{"formula": "amorphous MgSiO3", "case": "reaction Si-O + HBr → Si-Br + H-O of one molecule with one Si-O bond, at one 1.64 Å bond picked for a low transition state, with the attacked Si bonded to 4 O, and the leaving O to 2 Si and 1 Mg at angles of 124° and 130° to the bond", "xc": "transition-state theory on r2SCAN+rVV10", "remark": "not checked against measurements; a learned potential made the glass; other bonds change too; includes the molecule's move from another atom, where it may react more easily; rough, as the saddle's unstable mode wasn't resolved; no tunnelling or back reaction", "log₁₀ A (pre-exponential factor A in s⁻¹, with zero-point correction, 25 °C)": 11.8, "log₁₀ A (pre-exponential factor A in s⁻¹, with zero-point correction, 400 °C)": 12.3, "log₁₀ A (pre-exponential factor A in s⁻¹, with zero-point correction, 900 °C)": 12.5}
{"formula": "non-crystalline Zr2Al2O7", "case": "reaction Zr-O + NH3 → Zr-NH2 + H-O of one molecule with one Zr-O bond, at one 2.02 Å bond picked as typical, with the attacked Zr bonded to 7 O, and the leaving O to 1 Al and 2 Zr at angles of 106° and 121° to the bond", "xc": "transition-state theory on r2SCAN+rVV10", "remark": "not checked against measurements; a learned potential made the glass; other bonds change too; includes the molecule's move from another atom, where it may react more easily; the attacked bond doesn't fully break; no tunnelling or back reaction", "log₁₀ A (pre-exponential factor A in s⁻¹, with zero-point correction, 25 °C)": 15.0, "log₁₀ A (pre-exponential factor A in s⁻¹, with zero-point correction, 400 °C)": 14.0, "log₁₀ A (pre-exponential factor A in s⁻¹, with zero-point correction, 900 °C)": 13.7}
{"formula": "non-crystalline Ga2O3", "case": "reaction Ga-O + H2 → Ga-H + H-O of one molecule with one Ga-O bond, at one 1.87 Å bond picked as typical, with the attacked Ga bonded to 4 O, and the leaving O to 3 Ga at angles of 111° and 121° to the bond", "xc": "transition-state theory on r2SCAN+rVV10", "remark": "not checked against measurements; a learned potential made the glass; other bonds change too; reducing the cations instead may be far more favourable; rough, as the saddle's unstable mode wasn't resolved; no tunnelling or back reaction", "log₁₀ A (pre-exponential factor A in s⁻¹, with zero-point correction, 25 °C)": 13.5, "log₁₀ A (pre-exponential factor A in s⁻¹, with zero-point correction, 400 °C)": 13.2, "log₁₀ A (pre-exponential factor A in s⁻¹, with zero-point correction, 900 °C)": 13.0}
{"formula": "a-SiOCN containing 11 at.% H (Si40O40N18C10H14 cell)", "case": "reaction Si-C + HCl → Si-Cl + H-C of one molecule with one Si-C bond, at one 2.02 Å bond picked as typical, with the attacked Si bonded to 2 O and 2 C, and the leaving C to 4 Si at angles of 100°, 110° and 122° to the bond", "xc": "transition-state theory on r2SCAN+rVV10", "remark": "not checked against measurements; the glass is a bond-switching model; other bonds change too; the highest of 2 saddles; no tunnelling or back reaction", "log₁₀ A (pre-exponential factor A in s⁻¹, with zero-point correction, 25 °C)": 11.3, "log₁₀ k (k in s⁻¹, from the reactant complex, 400 °C)": -4.1, "log10(r/s⁻¹) for the per-bond rate r at 400 °C and an equilibrium gas pressure of 1 bar": -8.7, "log₁₀ A (pre-exponential factor A in s⁻¹, with zero-point correction, 400 °C)": 12.1, "log₁₀ k (k in s⁻¹, from the reactant complex, 900 °C)": 3.0, "log10(r/s⁻¹) for the per-bond rate r at 900 °C and an equilibrium gas pressure of 1 bar": -2.7}
{"formula": "organosilica glass (SiCOH) with Si:CH3 = 3:1 (model composition Si30C10O55H30)", "case": "reaction Si-CH3 + HBr → Si-Br + CH4 of one molecule with one Si-CH3 bond, at one 1.83 Å bond picked as typical, with the attacked Si bonded to 3 O and 1 C, and the leaving C to 3 H and 1 Si at angles of 110°, 110° and 112° to the bond", "xc": "transition-state theory on r2SCAN+rVV10", "remark": "not checked against measurements; the glass is a bond-switching model; no tunnelling or back reaction", "log₁₀ A (pre-exponential factor A in s⁻¹, with zero-point correction, 900 °C)": 12.8}
{"formula": "amorphous silicon oxycarbide with 9% C and no H (modelled as Si42C10O64)", "case": "reaction Si-C + H2S → Si-SH + H-C of one molecule with one Si-C bond, at one 1.89 Å bond picked as typical, with the attacked Si bonded to 2 O and 2 C, and the leaving C to 4 Si at angles of 82°, 112° and 120° to the bond", "xc": "transition-state theory on r2SCAN+rVV10", "remark": "not checked against measurements; the glass is a bond-switching model; no tunnelling or back reaction", "log₁₀ A (pre-exponential factor A in s⁻¹, with zero-point correction, 900 °C)": 10.6}
{"formula": "non-crystalline CaMgSi2O6", "case": "reaction Ca-O + NH3 → Ca-NH2 + H-O of one molecule with one Ca-O bond, at one 2.38 Å bond picked for a low transition state, with the attacked Ca bonded to 5 O, and the leaving O to 1 Si and 3 Ca at angles of 112°, 118° and 136° to the bond", "xc": "transition-state theory on r2SCAN+rVV10", "remark": "not checked against measurements; a learned potential made the glass; other bonds change too; no tunnelling or back reaction", "log₁₀ A (pre-exponential factor A in s⁻¹, with zero-point correction, 25 °C)": 14.1, "log₁₀ A (pre-exponential factor A in s⁻¹, with zero-point correction, 400 °C)": 13.7, "log₁₀ A (pre-exponential factor A in s⁻¹, with zero-point correction, 900 °C)": 13.7}
{"formula": "non-crystalline GeO2", "case": "reaction Ge-O + NH3 → Ge-NH2 + H-O of one molecule with one Ge-O bond, at one 1.77 Å bond picked as typical, with the attacked Ge bonded to 4 O, and the leaving O to 2 Ge at an angle of 113° to the bond", "xc": "transition-state theory on r2SCAN+rVV10", "remark": "not checked against measurements; a learned potential made the glass; other bonds change too; includes the molecule's move from another atom, where it may react more easily; the attacked bond doesn't fully break; no tunnelling or back reaction", "log₁₀ A (pre-exponential factor A in s⁻¹, with zero-point correction, 25 °C)": 13.6, "log₁₀ k (k in s⁻¹, from the reactant complex, 400 °C)": -2.9, "log₁₀ A (pre-exponential factor A in s⁻¹, with zero-point correction, 400 °C)": 12.9, "log₁₀ k (k in s⁻¹, from the reactant complex, 900 °C)": 3.6, "log₁₀ A (pre-exponential factor A in s⁻¹, with zero-point correction, 900 °C)": 12.7}